{"formula": "BaCaPF", "sg": "P4/nmm", "xc": "SevenNet-l3i5+D3(BJ) (machine-learned potential)", "stiffness matrix element C44 [GPa]": 12.48, "Voigt-Reuss-Hill Poisson ratio ν_VRH": 0.281, "longitudinal sound velocity vl (polycrystalline) [km s⁻¹]": 4.018, "vt (polycrystal) [km s⁻¹]": 2.217, "Debye temperature from elastic wave velocities [K]": 250.2}